First-principles data

At the hybrid DFT (HSE06) level, LiSc2O3 (C2/m) shows a calculated E<sub>g</sub> of 0.00 eV.

According to DFT (r2SCAN), triclinic Cu<sub>2</sub>O<sub>5</sub>Zr<sub>2</sub> (P-1) has a maximum local moment m<sub>max</sub> of 0.59 μB, a μ<sub>0M</sub> of 0.01 T, a Fermi-level spin polarization magnitude of 30 % and a min(E<sub>non</sub>-FM) − E<sub>FM</sub> of -7 meV per magnetic atom.

According to hybrid DFT (HSE06), monoclinic AgAuBr<sub>3</sub> (C2/m) has a calculated smallest valence-to-conduction band separation at the same k-point of 1.39 eV.

According to r²SCAN+rVV10, monoclinic MgS<sub>4</sub>Sb<sub>2</sub> (C2/m) has a heat of formation of -0.71 eV atom⁻¹.

According to hybrid DFT (HSE06), trigonal CaN<sub>14</sub>Si<sub>10</sub> (P3m1) has a calculated E<sub>g</sub> of 1.64 eV.

At the DFT (r2SCAN) level, triclinic K<sub>2</sub>NaNi<sub>3</sub>O<sub>6</sub> (P-1) shows a density ρ of 3.69 g/cm^3 and an E<sub>coh</sub> of 4.14 eV atom⁻¹.

According to DFT (r2SCAN), tetragonal Fe<sub>2</sub>NbPScSi (P4/nmm) has a shear modulus μ of 91 GPa and a Young modulus of 228 GPa.

According to DFT (r2SCAN), orthorhombic LiNb<sub>2</sub>O<sub>5</sub> (Cmcm) has a volume per atom of 12.5 Å³/atom.

At the r²SCAN+U level, V2MoO4 (Cc) (remark: the magnetic order is undecided) shows a net spin moment of 0.00 μB per atom.

According to DFT (r2SCAN), hexagonal Se<sub>5</sub>Sr<sub>3</sub>Zr (P-6m2) has a heat of formation of -1.88 eV atom⁻¹.

According to DFT (r2SCAN), orthorhombic Co<sub>3</sub>HfMnMoZn<sub>2</sub> (Pmm2) has a volume per atom of 13.4 Å³/atom.

At the r²SCAN+DMFT at 600 K level, orthorhombic O<sub>5</sub>Ru<sub>2</sub> (Pnma) (double counting: following, bands: r2scan, kelvin: 600) shows a minimum of the magnetic-ion character at the VBM and at the CBM (DMFT, 0 if gapless or if the gap is set by a wide band) of 0.00 %.